Calculated properties

r²SCAN gives rhombohedral BaCa2Cu2Ge2 (barium calcium copper germanide) (R-3m) a reflectance at a wavelength of 450 nm of 50 %, a reflectance at a wavelength of 550 nm of 45 %, a reflectance at a wavelength of 633 nm of 46 % and a reflectance at a wavelength of 650 nm of 46 %.

r²SCAN+rVV10 predicts that Rb2U2TiS6 (C2/m) has a computed band gap Eg of the nonmetallic spin channel of 2.96 eV.

r²SCAN+rVV10 predicts that monoclinic KSbBr4 (C2/c) has a Vzz at the K nucleus of 0.86 ×10²¹ V/m², a ηQ(K) of 0.95, an unsigned quadrupole coupling constant (QCC) of K of 1.25 MHz, a highest zero-field quadrupole resonance frequency of the K nuclei of 0.711 MHz, a Vzz at the Sb nucleus of -1.84 ×10²¹ V/m² and a ηQ(Sb) of 0.99.

r²SCAN predicts that hexagonal Ni2InSi (nickel indium silicide) (P63/mmc) has an interband contribution to ε2 at 3 eV of 10 and an interband contribution to ε2 at 5 eV of 11.

r²SCAN+U predicts that triclinic NiInB2O6 (P-1) has an elastic stiffness C45 of -0.2 GPa, an elastic stiffness C46 of -6.2 GPa and an elastic stiffness C56 of -21.8 GPa.

r²SCAN gives trigonal CsRuP2O8 (P-3) a computed smallest direct band-gap energy Eg,dir of 1.04 eV.

r²SCAN predicts that cubic SnTe3O8 (Ia-3) has a number of electrons in occupied 5p states per Te atom of 1.9, a DOS-weighted average of E − E_VBM over occupied Te 5p states of -3.98 eV, a number of electrons in occupied 2p states per O atom of 5.0 and a DOS-weighted average of E − E_VBM over occupied O 2p states of -2.42 eV.

r²SCAN gives PbZrS3 (Pnma) a mean atoms-in-molecules (AIM) charge on Pb of 1.09 e, a mean atoms-in-molecules (AIM) charge on Zr of 2.21 e and a mean atoms-in-molecules (AIM) charge on S of -1.10 e.

r²SCAN gives monoclinic Sc6As3Se2S (C2/m) a number of electrons in occupied 4p states per Se atom of 4.8, a band center ε_4p − EF of occupied Se states of -4.95 eV, a number of electrons in occupied 3p states per S atom of 4.8 and a band center ε_3p − EF of occupied S states of -5.29 eV.

r²SCAN gives tetragonal Co2SrGeAs (I4mm) a number of electrons in occupied 3d states per Co atom of 8.0, a band center ε_3d − EF of occupied Co states of -2.01 eV, a number of electrons in occupied 4s states per Ge atom of 1.6, a band center ε_4s − EF of occupied Ge states of -9.11 eV, a number of electrons in occupied 4p states per Ge atom of 3.3 and a band center ε_4p − EF of occupied Ge states of -3.22 eV.

r²SCAN+rVV10 shifted to the HSE06 gap gives orthorhombic Ba2ZnZrSe5 (barium zinc zirconium selenide) (Cmc21) a refractive index along the a axis at 589 nm of 3.15, a refractive index at 589 nm for light polarized along b of 2.97 and an index of refraction for c-polarized light (589 nm) of 2.80.

r²SCAN+rVV10 gives triclinic C24H22CuN4O8 (P-1) a total magnetic moment per atom of 0.02 μ_B/atom.

r²SCAN predicts that tetragonal Sr-La-Zn compound Sr2LaZn2 (P4/mbm) has a worst-axis resistivity scaling figure of merit ρ0 × λ of 25.7 ×10⁻¹⁶ Ω m².

r²SCAN predicts that hexagonal Zr-Ni-Sn compound Zr5NiSn3 (P63/mcm) has a number of electrons in occupied 4d states per Zr atom of 3.1, a band center ε_4d − EF of occupied Zr states of -1.72 eV, a number of electrons in occupied 3d states per Ni atom of 8.8, a band center ε_3d − EF of occupied Ni states of -2.18 eV, a number of electrons in occupied 5s states per Sn atom of 1.3 and a band center ε_5s − EF of occupied Sn states of -7.74 eV.

r²SCAN predicts that HfZr2In (P4/mmm) has a hyperbolic bandwidth of 0.00 eV and a mean imaginary dielectric constant ε₂ due to interband transitions at wavelengths of 800 to 2500 nm of 49.

r²SCAN+rVV10 gives C32H26O2 (P-1) an electron effective mass for density of states calculations of 6.5 m0, a conduction band effective density of states Nc at 300 K of 4.2e+20 cm^-3, an energy separation to the next conduction band of 0.88 eV, a mh* of 5.8 m0, a hole density-of-states effective mass of 4.9 m0 and a Nv at 300 K of 2.7e+20 cm^-3.

r²SCAN predicts that orthorhombic PdAg2Cl2F2 (Cmce) has an electron effective mass for density of states calculations of 4.0 m0, a conduction band effective density of states Nc at 300 K of 2e+20 cm^-3, an energy separation to the next conduction band of 0.00 eV, a mh* of 1.0 m0, a hole density-of-states effective mass of 1.1 m0 and a Nv at 300 K of 3e+19 cm^-3.

r²SCAN predicts that Pd5Pt (Cmmm) has a volume of 15.0 Å^3/atom.

r²SCAN gives big-cube Cu2Zr4O a volume of 16.5 Å^3/atom.

r²SCAN gives tetragonal Co2Ni4Ga2C (cobalt nickel gallium carbide) (P4/mmm) a Vzz at the Co nucleus of 0.73 ×10²¹ V/m², a ηQ(Co) of 0.85, an unsigned quadrupole coupling constant (QCC) of Co of 7.43 MHz, a highest zero-field quadrupole resonance frequency of the Co nuclei of 1.47 MHz, a Vzz at the Ga nucleus of -0.54 ×10²¹ V/m² and a ηQ(Ga) of 0.53.

r²SCAN predicts that B2 ScSb has a number of electrons in occupied 3d states per Sc atom of 1.8, a band center ε_3d − EF of occupied Sc states of -1.95 eV, a number of electrons in occupied 5s states per Sb atom of 1.7, a band center ε_5s − EF of occupied Sb states of -9.56 eV, a number of electrons in occupied 5p states per Sb atom of 3.8 and a band center ε_5p − EF of occupied Sb states of -2.98 eV.

r²SCAN predicts that orthorhombic TbRuSi (terbium ruthenium silicide) (Pnma) has a worst-axis resistivity scaling figure of merit ρ0 × λ of 30.2 ×10⁻¹⁶ Ω m².

r²SCAN predicts that Li2Ta2O3F6 (P3121) has an E(VB) − E(VB−1) of 0.00 eV.

r²SCAN gives TiMo4 (R-3m) a hyperbolic bandwidth of 0.00 eV and a mean imaginary dielectric constant ε₂ due to interband transitions at wavelengths of 800 to 2500 nm of 56.